First-principles data

K₈Zn₄Ge₄O₁₅ [No. 4]
functional: HSE06 hybrid DFT
calculated direct gap E_g^dir: 4.14 eV

SrIr₈O₂₀ [No. 113]
functional: a learned potential, on slabs that it relaxed and DFT didn't
area-weighted surface energy of the Wulff shape (MLIP-relaxed slabs, no DFT relaxation): 1.31 J/m2
Wulff area fraction of the main facet family from slabs relaxed with a machine-learning potential but not with DFT: 28 %
Wulff shape flatness (MLIP-relaxed slabs, no DFT relaxation): 1
equilibrium crystal shape (ECS) elongation from MLFF-relaxed slabs without DFT relaxation: 1.69
ECS sphericity from MLFF-relaxed slabs without DFT relaxation: 0.93